Calculated properties

r2SCAN predicts that Cu2MoO5 in Cm has a calculated electronic band gap of 0.81 eV. r2SCAN gives Pt₈In₂As in #123 a calculated electronic band gap of 0.00 eV.